Simulation summary

Q: What does DFT-r2SCAN give for Ba2Au6GaAl [C2/m]?
A: The avg. Bader charge (Ba) is 1.42 e, the avg. Bader charge (Au) is -0.90 e, the avg. Bader charge (Ga) is 0.58 e and the avg. Bader charge (Al) is 1.97 e.

Q: What does r²SCAN+rVV10 give for Ag2CdSnS4 [Pm]?
A: The avg. Bader charge (Ag) is 0.43 e, the avg. Bader charge (Cd) is 0.92 e, the avg. Bader charge (Sn) is 1.55 e and the avg. Bader charge (S) is -0.83 e.

Task: estimate the r²SCAN+rVV10 result for CsRb3K4I8 [R-3m].
Answer: avg. Bader charge (Cs) 0.80 e, avg. Bader charge (Rb) 0.82 e, avg. Bader charge (K) 0.83 e and avg. Bader charge (I) -0.82 e

Q: What does r²SCAN+U give for Mn2CrV3(PO4)6 [P1]?
A: The avg. Bader charge (Mn) is 1.63 e, the avg. Bader charge (Cr) is 2.02 e, the avg. Bader charge (V) is 2.24 e, the avg. Bader charge (P) is 3.90 e and the avg. Bader charge (O) is -1.48 e.

Q: What does DFT-r2SCAN give for Y2O2Se (yttrium oxyselenide) [P-3m1]?
A: The avg. Bader charge (Y) is 2.14 e, the avg. Bader charge (O) is -1.45 e and the avg. Bader charge (Se) is -1.39 e.

Task: estimate the r²SCAN+rVV10 result for C13H6S12 [P-1].
Answer: avg. Bader charge (C) -0.25 e, avg. Bader charge (H) 0.08 e and avg. Bader charge (S) 0.23 e

Task: estimate the DFT-r2SCAN result for DyTiSi [P4/nmm].
Answer: avg. Bader charge (Dy) 1.38 e, avg. Bader charge (Ti) 0.87 e and avg. Bader charge (Si) -2.24 e

Q: What does DFT-r2SCAN give for YCoSn3 [I4mm]?
A: The avg. Bader charge (Y) is 1.65 e, the avg. Bader charge (Co) is -0.66 e and the avg. Bader charge (Sn) is -0.33 e.

Q: What does r²SCAN+rVV10 give for RbCeAgS3 [Cmcm]?
A: The avg. Bader charge (Rb) is 0.83 e, the avg. Bader charge (Ag) is 0.29 e, the avg. Bader charge (Ce) is 1.93 e and the avg. Bader charge (S) is -1.02 e.

Q: What does DFT-r2SCAN give for ordered Ga0.6Al0.4 [Fdd2]?
A: The avg. Bader charge (Ga) is -0.51 e and the avg. Bader charge (Al) is 0.76 e.

Task: estimate the DFT-r2SCAN result for Zr2Ti3Ga4 [P21/c].
Answer: avg. Bader charge (Zr) 1.36 e, avg. Bader charge (Ti) 1.16 e and avg. Bader charge (Ga) -1.55 e

Task: estimate the r²SCAN+rVV10 result for C14H14ClN3O2 [P21].
Answer: avg. Bader charge (C) 0.24 e, avg. Bader charge (H) 0.07 e, avg. Bader charge (O) -1.19 e, avg. Bader charge (N) -0.54 e and avg. Bader charge (Cl) -0.25 e

Task: estimate the DFT-r2SCAN result for LiSc2MgHg4 [R-3m].
Answer: avg. Bader charge (Li) 0.86 e, avg. Bader charge (Sc) 1.54 e, avg. Bader charge (Mg) 1.55 e and avg. Bader charge (Hg) -1.37 e

Q: What does DFT-r2SCAN give for SrBe2F6 [C2/c]?
A: The avg. Bader charge (Sr) is 1.77 e, the avg. Bader charge (Be) is 1.78 e and the avg. Bader charge (F) is -0.89 e.

Task: estimate the DFT-r2SCAN result for Sc4Ge2C [I4/mmm].
Answer: avg. Bader charge (Sc) 1.60 e, avg. Bader charge (Ge) -2.09 e and avg. Bader charge (C) -2.21 e

Task: estimate the DFT-r2SCAN result for Sc3Mg2Cu2 [Cmmm].
Answer: avg. Bader charge (Sc) 1.11 e, avg. Bader charge (Mg) -0.12 e and avg. Bader charge (Cu) -1.55 e